Simulation summary

When a lone sodium adatom on monolayer MoSe$_2$ is calculated with r2SCAN+rVV10 (remark: may depend on the cell and k-mesh), the distance to the closest Se atom at the transition state for the easiest surface hop is 2.78 Å, the transition-state height above the clean surface's topmost atom, for the lowest-barrier hop is 2.18 Å, the atoms-in-molecules (AIM) charge at the saddle point of the minimum-barrier hop is 0.89 e and the unsigned Hirshfeld spin moment of the adatom in the transition state for the easiest hop is 0.02 Bohr magnetons.
When a lone niobium adatom on monolayer WSe$_2$ is calculated with r2SCAN+rVV10, the distance to the closest Se atom at the transition state for the easiest surface hop is 2.61 Å, the transition-state height above the clean surface's topmost atom, for the lowest-barrier hop is 2.13 Å, the atoms-in-molecules (AIM) charge at the saddle point of the minimum-barrier hop is 0.46 e and the unsigned Hirshfeld spin moment of the adatom in the transition state for the easiest hop is 3.94 Bohr magnetons.